compound & space group & system & functional & result \\
\hline
K2TlBi & Fm-3m & - & r2SCAN+rVV10 & net moment 0.00 μB per atom \\
Mg11CdO12 & P-3m1 & temperature: 300 & r²SCAN & lattice thermal conductivity in its best direction at 300 K by the Boltzmann equation in r2SCAN 22.47 W/(m K); mean lattice thermal conductivity with one isotope of each element at 300 K by the Boltzmann equation in r2SCAN 19.83 W/(m K); share of the heat-carrying phonons' scattering that is by four-phonon collisions at 300 K by the Boltzmann equation in r2SCAN 9.0 %; free path beyond which half of the heat is carried at 300 K by the Boltzmann equation in r2SCAN 14.4 nm; lattice thermal conductivity along a at 300 K by the Boltzmann equation in r2SCAN 22.47 W/(m K); lattice thermal conductivity along b at 300 K by the Boltzmann equation in r2SCAN 22.47 W/(m K) \\